Compound, Symmetry, Method, Result
B₃AlP₂As₂, "R3m, No. 160", PET-MAD-S 1.6 (machine-learned potential), "elastic modulus C44 76.44 GPa; polycrystalline Poisson's ratio ν (Hill average) 0.209; theoretical Vickers hardness (Hv, empirical model) 12.65 GPa; longitudinal sound velocity vl (polycrystalline) 7.667 km s⁻¹; polycrystalline shear wave velocity 4.652 km s⁻¹; Debye temperature ΘD from the average sound velocity 627.0 K"
GaBNAs, "P6̄m2, No. 187", PET-OMAD-S+D3(BJ) (machine-learned potential), elastic modulus C44 1.94 GPa; polycrystalline Poisson's ratio ν (Hill average) 0.311
GaInPd₂, "P4/mmm, No. 123", MACE-MPA-0 (machine-learned potential), elastic modulus C44 33.99 GPa; polycrystalline Poisson's ratio ν (Hill average) 0.398; longitudinal sound velocity vl (polycrystalline) 3.728 km s⁻¹; polycrystalline shear wave velocity 1.534 km s⁻¹; Debye temperature ΘD from the average sound velocity 203.2 K
InRu₂Hf, "P4/mmm, No. 123", PET-OMat-S (machine-learned potential), elastic modulus C44 86.72 GPa; polycrystalline Poisson's ratio ν (Hill average) 0.302; longitudinal sound velocity vl (polycrystalline) 4.875 km s⁻¹; polycrystalline shear wave velocity 2.597 km s⁻¹; Debye temperature ΘD from the average sound velocity 337.4 K
Ge₅SnS₄Se₂, "P3̄m1, No. 164", DFT-PBEsol, elastic modulus C44 68.87 GPa; polycrystalline Poisson's ratio ν (Hill average) 0.216; longitudinal sound velocity vl (polycrystalline) 5.040 km s⁻¹; polycrystalline shear wave velocity 3.031 km s⁻¹; Debye temperature ΘD from the average sound velocity 364.3 K
CsLuO2, P63/mmc, MACE-MPA-0 (machine-learned potential), elastic modulus C44 31.31 GPa; polycrystalline Poisson's ratio ν (Hill average) 0.265; longitudinal sound velocity vl (polycrystalline) 4.447 km s⁻¹; polycrystalline shear wave velocity 2.514 km s⁻¹; Debye temperature ΘD from the average sound velocity 318.1 K
Hg₂Mg₂SSe₃, "P3m1, No. 156", PET-OMat-S+D3(BJ) (machine-learned potential), elastic modulus C44 13.46 GPa; polycrystalline Poisson's ratio ν (Hill average) 0.370; longitudinal sound velocity vl (polycrystalline) 3.545 km s⁻¹; polycrystalline shear wave velocity 1.611 km s⁻¹; Debye temperature ΘD from the average sound velocity 180.7 K
VMo2, I4/mmm, PET-OMAD-S (machine-learned potential), elastic modulus C44 58.34 GPa; polycrystalline Poisson's ratio ν (Hill average) 0.348; longitudinal sound velocity vl (polycrystalline) 6.017 km s⁻¹; polycrystalline shear wave velocity 2.904 km s⁻¹; Debye temperature ΘD from the average sound velocity 398.8 K